Calculated properties

free-standing wurtzite (P6_3mc) ZnO(10-10) slab with 6 cation layers, 2×1 cell, with 2 × (O replaced by 2 F) on each face per 34 Å² cell / r2SCAN+rVV10 (remark: not checked against measurements) / ⟨q_Bader⟩ of cations in cation layer 1 (surface layer = 1, average of both faces): 1.36 e / ⟨q_Bader⟩ of cations in cation layer 2 (surface layer = 1, average of both faces): 1.28 e / ⟨q_Bader⟩ of cations in cation layer 3 (surface layer = 1, average of both faces): 1.27 e
hafnon (hafnium silicate), H–Si defect pair (H_i–Si_Hf), charge +1, C1 symmetry, local vibrational mode: the 2nd highest of 3, a bend or wag of H across its bond to O / HSE06 at r2SCAN's lattice / harmonic vibrational wavenumber: 1234 cm-1
YNiIn2 (Cmcm, No. 63), relaxed using the r2SCAN functional, a the shortest axis and b the longest / r²SCAN / product of bulk resistivity and electron mean free path for current along a, with constant mean free path: 14.3 ×10⁻¹⁶ Ω m² / b-axis ρ₀λ figure of merit in the constant-mean-free-path approximation: 22.2 ×10⁻¹⁶ Ω m² / ρ₀λ product along c (constant mean free path approximation): 24.4 ×10⁻¹⁶ Ω m² / ρλ product (constant mean free path, from the direction-averaged conductivity): 19.3 ×10⁻¹⁶ Ω m²
wurtzite Al0.75Sc0.25N with Ga on 8.33% of the cation sites, (0001) film at +2% biaxial strain, one quasi-random Al32Sc12Ga4N48 cell / r2SCAN+rVV10 (remark: this method missed its lab check) / ε_∞ perpendicular to c: 4.93 / ε_∞,∥: 5.16
an isolated pair of neutral Ba and Ta atoms, lowest electronic state found, spin-unrestricted / scalar-relativistic CCSD(T) (remark: unlike r2SCAN's) / net number of unpaired spins at a separation of 1.8 Å: 1
5-layer stack of GaSe in AbbA BccB AbbA BccB AbbA stacking, atomic planes listed from the bottom, A/B/C for anions and a/b/c for cations / rev-vdW-DF2 with spin-orbit coupling (remark: not checked against measurements) / valence band maximum with respect to the top-side vacuum level, at 0.07 of the Γ→K distance: -5.342 eV / share of the VBM partial charge density in layer 1 from the bottom: 10 % / share of the VBM partial charge density in layer 2 from the bottom: 24 % / share of the VBM partial charge density in layer 3 from the bottom: 31 % / share of the VBM partial charge density in layer 4 from the bottom: 24 % / share of the VBM partial charge density in layer 5 from the bottom: 10 %
the reaction AlFI* → AlI* + F* on Al/Ni-terminated NiAl(110) / harmonic transition-state theory on RPBE//rev-vdW-DF2 / log10 k_fwd (s⁻¹) at 200 °C: 5.9 / log10 k_fwd (s⁻¹) at 300 °C: 7.1 / log10 k_fwd (s⁻¹) at 400 °C: 8.0 / common logarithm of the rate constant of the back reaction in s⁻¹ per site, at 300 °C and unit coverages: 12.0
thermal ALD, film: MoSi2, starting surface: tetragonal MoSi2(112), Si-terminated, pulse sequence: MoF5, SiH3N(CH3)2, doses: 10 Pa for 2 s then 100 Pa for 10 s, with 5 s purges / a mean-field microkinetic model on r2SCAN+rVV10//rev-vdW-DF2 (worse than guessing on published processes) (remark: this model missed its lab check; growth from the precursor alone may be false; saturation is unsure, as dense layers rebuild the surface; no growth of MoSi2; that may be false, as this functional puts deposition too far uphill; not yet steady) / net Mo growth per cycle at 100 °C: 0.072 atoms/nm² / net Si growth per cycle at 100 °C: 0.00 atoms/nm²
monoclinic hafnium oxide, Ti–C defect pair (Ti_Hf–C_O), charge +4, at a 3-fold site of O, C1 symmetry, local vibrational mode: the 3rd highest of 3 / RPBE at r2SCAN's lattice (remark: its lab check passed, but had no case like this; may lie within the host's longitudinal optical band) / harmonic vibrational wavenumber: 818 cm-1
MoO2Cl2 adsorbed on bare β-Ga2O3(010), coverage 0.73 per nm², intact / r2SCAN+rVV10 (remark: the surface is metastable, as it has a lower form; at best metastable, as a reacted form is lower in r2SCAN+rVV10) / shortest bond from adsorbate Cl to surface Ga: 2.28 Å / shortest bond from adsorbate Mo to surface O: 1.88 Å / shortest bond from adsorbate O to surface Ga: 1.89 Å / largest-magnitude change in Mo-Cl bond length on adsorption (signed): 0.363 Å / largest-magnitude change in Mo-O bond length on adsorption (signed): 0.082 Å
zinc blende GeSi (F-43m, No. 216), substitutional Mn on the Ge site, ordered structure, neutral charge state, 3 unpaired electrons / HSE06 (partly with r2SCAN force constants) + T-matrix and Boltzmann transport (remark: the same calculation in r2SCAN missed its lab check; leaves out scattering by the defect's spin or reorientation; rough, as its electronic state depends on the k-points; the real, disordered material conducts heat much less well) / k_L (300 K, defect conc. 1e17 cm⁻³): 130 W/(m·K) / lattice thermal conductivity at room temperature for a defect concentration of 1 × 10¹⁸ cm⁻³: 114 W/(m·K) / phonon thermal conductivity at room temperature and a defect density of 1 × 10¹⁹ cm⁻³: 74.9 W/(m·K) / lattice contribution to the thermal conductivity at room temperature with 1 × 10²⁰ defects per cm³: 31.4 W/(m·K) / k_L (300 K, defect conc. 1e21 cm⁻³): 9.68 W/(m·K)
amorphous In-Ga-Zn oxide (In:Ga:Zn = 1:2:1), O atom (bonded to 1 In and 2 Ga; to 2 In and 2 Ga without the defect; 3.16 Å from the defect) at an O vacancy (charge +2; the missing O was bonded to 3 In; nearest metals In at 2.3 Å, In at 2.5 Å, In at 2.7 Å, Ga at 3.3 Å and Ga at 3.9 Å) / r²SCAN (remark: such values missed their lab check; a learned potential made the glass) / ¹⁷O C_Q: 3.31 MHz / quadrupolar asymmetry: 0.40